Compound & Symmetry & Functional & Computed electron polaron level relative to the valence band maximum, with any spin-orbit correction to E_g [eV] \\
\hline
monoclinic Cs₄F₉NaO₃SnW & #11 & derived from HSE06, and from the study of self-trapping (r²SCAN, with the carrier's self-interaction removed), with any spin-orbit correction & 1.52 \\
rhombohedral B₄BiO₁₂Sc₃ & #155 & derived from HSE06, and from the study of self-trapping (r²SCAN, with the carrier's self-interaction removed), with any spin-orbit correction & 1.41 \\
tetragonal BaCaFO₅RbTe & #129 & derived from HSE06, and from the study of self-trapping (r²SCAN, with the carrier's self-interaction removed), with any spin-orbit correction & 1.47 \\
orthorhombic bismuth niobium oxide Bi₃NbO₇ & #20 & derived from HSE06, and from the study of self-trapping (r²SCAN, with the carrier's self-interaction removed), with any spin-orbit correction & 2.36 \\